First-principles data

compound	space group	system	theory	remark	result
gas-phase reaction BiCl2(SH) → BiCl2 + SH	-	-	ωB97M(2)//PBE0-D3(BJ)	not checked against measurements	bond dissociation enthalpy at 298 K 225.3 kJ/mol
GaN (gallium nitride)	-	Ge replacing Ga adjacent to H in an interstitial position, net spin 0 μB at charge +2 and 1 μB at charge +1, in a metastable form at charge +2	r2SCAN + one-dimensional multiphonon theory with HSE06 coupling	one charge is never the lowest (negative U); the pair isn't bound at some charges; other routes probably dominate; such values missed their lab check badly, and real capture can be far faster	direct multiphonon capture cross-section at 300 K (hole capture at charge +1) 2.5e-22 cm²
initially bare monoclinic ZrO2(-111), after adsorbing 10.5 HBr per nm²	-	1.33 nm² cell	r2SCAN+rVV10	a rebuilt layer, which a real surface needn't reach	shift of the vacuum level from the unmodified surface (against the potential deep in the slab) 1.74 eV
amorphous InGaZnO4	-	O atom (bonded to 1 In, 1 Ga and 2 Zn; 3.68 Å from the defect) at interstitial H (charge +1; as a hydroxyl; nearest metals Zn at 2.5 Å, Zn at 2.5 Å, In at 2.6 Å, In at 2.8 Å and In at 3.1 Å)	LAK on r2SCAN geometries	such values missed their lab check; a learned potential made the glass; includes a lasting rearrangement of the glass	quadrupole coupling C_Q of ¹⁷O 3.08 MHz
α-quartz silica	P3_221	P replacing O, net spin 0 μB at charge +5 and 1 μB at charge +4	r²SCAN	it has rearranged away from the named sites; an unsure charge correction; this method missed its lab check	transition level above valence band (+5/+4) 0.08 eV; transition level below conduction band (+5/+4) 6.53 eV
Mn in fcc Rh at the Σ = 11 symmetric tilt boundary, GB plane (113), rotation axis [1-10]	-	substituting on the most compressed Rh site, one solute atom per 0.84 nm²	r²SCAN	this method missed its lab check	segregation energy from a substitutional site in bulk Rh (negative if bound) -0.01 eV
the reaction SiClOH* → OH* + SiCl* on Mo/Si-terminated tetragonal MoSi2(110)	-	-	harmonic transition-state theory on optB88-vdW//rev-vdW-DF2	the same calculation in rev-vdW-DF2 missed its lab check on barriers	log10 of the forward rate constant in s⁻¹ (200 °C) 2.6; log10 of the forward rate constant in s⁻¹ (300 °C) 4.2; log10 of the forward rate constant in s⁻¹ (400 °C) 5.3; log10 of the backward rate constant in s⁻¹ (300 °C, per site at unit coverages) 6.5
zinc blende AlN doped with 25% Er on the cation sites	-	stress-free, one quasi-random Al36Er12N48 cell	HSE06 on r2SCAN+rVV10 geometries	not checked against measurements; 4f levels left out	highest filled level relative to the wurtzite phase's (aligned at the anions) -0.10 eV; lowest empty level relative to the wurtzite phase's (aligned at the anions) -0.39 eV
Si-O bond breaking (silylated oxide or low-k film cluster: Si(CH3)3-OSi(OH)3, etching species: H2F3⁻, solvent: water)	-	3 further explicit waters, etchant at 1 mol/L, direct path with no adduct	ωB97M-V/C-PCM//B3LYP-D4	this method missed its lab check	Gibbs energy of the reactant complex relative to the separated reactants (25 °C) 16.8 kJ/mol; Gibbs energy of the transition state relative to the separated reactants (Si-F forms, Si-O breaks and 2 H transfers, 25 °C) 86.5 kJ/mol; Gibbs energy of the product complex relative to the separated reactants (25 °C) 16.5 kJ/mol
bare W(110) surface	-	Cl atom (bonded to 3 W of the surface) of reacted SiMe3Cl (split into C3H9Si (on W) and Cl (on W)), coverage 0.88 per nm²	RPBE ΔSCF on r2SCAN+rVV10 geometries	not checked against measurements; other products may be lower	core-level Cl 2p3/2 binding-energy shift (relative to Cl bonded to Si in gaseous SiMe3Cl, after adding the adsorbate-free surface's work function) -0.90 eV
uncovered monoclinic HfO2 (-111)	-	etch step CF4(g) → CF3 (on 1 O) + F (on 1 Hf) (CF4 breaking its C-F bond), 1.31 nm² cell	HSE06-D3(BJ)//r2SCAN+rVV10	not checked against measurements	activation barrier (from the adsorbed state) 2.26 eV; transition-state energy (relative to the separated reactants) 1.98 eV; reverse barrier 4.04 eV; overall barrier (largest rise from any state to a later one) 2.26 eV
amorphous In-Ga oxide (In:Ga = 2:1)	-	O atom (bonded to 2 In and 1 Ga; 3.06 Å from the defect) at interstitial H (charge -1; as H on metal; nearest metals In at 1.9 Å, In at 2.0 Å, In at 2.4 Å, Ga at 2.7 Å and Ga at 3.2 Å)	r²SCAN	not checked against measurements; a learned potential made the glass; usually not the lowest form at this charge; without the cell's charged background, about 0.2 eV higher per unit of positive charge; with the core hole its sign may differ	initial-state O 1s binding-energy shift (relative to its element's mean in the defect-free film) -0.10 eV; initial-state O 1s binding-energy shift (relative to the same atom without the defect) 0.29 eV
anatase (titanium dioxide)	-	Fe replacing Ti, charge +1, spin 3/2, about D2d symmetry, nucleus: Fe with 6 O at 1.85 to 1.86 Å, part of the defect and with the most spin	r2SCAN on HSE06 geometries	transition-metal guests' couplings missed their lab check; a lower, rearranged state exists; the orbital term is left out, and may be large	isotropic ⁵⁷Fe hyperfine coupling a -12.6 MHz; axial ⁵⁷Fe hyperfine coupling b (A∥ = a + 2b) 0.01 MHz
Co adatom on suspended graphene with a V4 vacancy (a C atom plus its three nearest neighbours)	-	-	RPBE on r2SCAN+rVV10 geometries	the same calculation in r2SCAN+rVV10 missed its lab check	binding energy (at its deepest site, against the free atom, positive if bound) 2.83 eV; energy relative to an adatom on the pristine sheet (at its deepest site) -2.69 eV
Pca2_1 ZrO2:(La,Y) with 3.12% La and 3.12% Y on the cation sublattice and 1.56% charge-compensating V_O on the O sublattice	-	stress-free, one quasi-random Zr30LaYO63 cell, uniform polarization reversal with the polar and spacer layers swapping roles	r2SCAN+rVV10	not checked against measurements	switching barrier 39.0 meV per formula unit; energy of the reversed state relative to the start, with the dopants left in place 18.4 meV per formula unit; spontaneous polarization (half the charge switched along c) 47.4 μC/cm²
the gas-phase dissociation NiCl2(thf) → NiCl2 + THF	-	thf: tetrahydrofuran	r2SCAN-D4//ωB97X-D3(BJ)	not checked against measurements	bond dissociation energy at 0 K 0.98 eV